Computed values

We ran HSE06 + spin-orbit coupling on Zn0.375Cd0.625Se/Zn0.5625Cd0.25Mg0.1875Se on InP(001) and found that its electron barrier from the first layer into the second is 0.375 eV, its hole barrier from the first layer into the second is 0.138 eV, its calculated first layer's gap is 1.62 eV and its calculated second layer's gap is 2.13 eV. When a monoclinic SrGeO3(11-1)/tetragonal BaTe2(101) stack is calculated with r²SCAN+rVV10 with HSE06 band edges, the valence offset (film less substrate) is -3.65 eV and the conduction offset (film less substrate) is 0.540 eV. When α-Mg3Sb2(10-11) grown on cubic KCl(100), lattice match 2 is calculated with r²SCAN+rVV10, the work of separation is 0.436 J/m², the shortest distance across is 2.47 Å and the interface dipole is 1.24 eV. We ran r²SCAN+rVV10 on δ-Ni2Si(101) grown on hexagonal BN(0001) (remark: this method failed a lab check: work of separation) and found that its work of separation is 0.513 J/m². When P21/m Ta2Se3(10-1) on P-6m2 WC(10-10) is calculated with r²SCAN+rVV10, the work of separation is 0.792 J/m², the shortest distance across is 2.02 Å and the contact potential is -0.883 eV. When Pm-3m Sr3BiN(110) on Fd-3m Si(110), fit 4 is calculated with r²SCAN+rVV10 with HSE06 band edges, the valence offset (film less substrate) is 0.256 eV and the conduction offset (film less substrate) is -0.135 eV. We ran r²SCAN+rVV10 on rhombohedral KLaO2(0001) grown on hexagonal BN(0001) and found that its work of separation is 0.188 J/m², its shortest distance across is 3.27 Å and its interface dipole is 0.0260 eV. We ran r²SCAN+rVV10 on antifluorite Li2O(111) grown on cubic ZrO2(111) and found that its work of separation is 0.386 J/m², its shortest distance across is 2.30 Å and its interface dipole is -0.461 eV. When I41/amd BaCu2O2(100) on Fddd Ag2SO4(001), fit 2 is calculated with r²SCAN+rVV10 with HSE06 band edges, the valence offset (film less substrate) is 0.770 eV and the conduction offset (film less substrate) is 0.192 eV. When fcc Au(111) grown on trigonal Mg4Ta2O9(0001), lattice match 2 is calculated with r²SCAN+rVV10 (remark: this method failed a lab check: work of separation), the work of separation is 0.731 J/m². We ran r²SCAN+rVV10 on hexagonal Ta2AlC(0001) grown on monoclinic YNbO4(010) and found that its shortest distance across is 2.04 Å and its interface dipole is 1.11 eV. We ran r2SCAN on L12 Cu3Al and found that its density is 7.48 g/cm³, its energy above competing phases is 11 meV/atom, its cohesive energy is 4.01 eV/atom and its states at Fermi level is 0.28 per eV per atom. We ran r²SCAN+rVV10 on tetragonal BaTiO3(100) grown on hexagonal ZnS(10-10) [4H polytype] and found that its work of separation is 0.889 J/m², its shortest distance across is 1.89 Å and its interface dipole is -2.62 eV. When a TiO2(100) [P42/mnm]/rhombohedral IrF3(11-20) stack is calculated with r²SCAN+rVV10 with HSE06 band edges, the valence offset (film less substrate) is -1.31 eV and the conduction offset (film less substrate) is -1.16 eV. When Fm-3m TiN(100) on P4/mmm TiAlN2(110) [rock salt (100)], fit 2 is calculated with r²SCAN+rVV10, the work of separation is 3.47 J/m², the shortest distance across is 1.98 Å and the contact potential is 0.334 eV. We ran r²SCAN+rVV10 on Pt(111) on Sb2O3(100) (valentinite structure) and found that its spacing is 2.11 Å.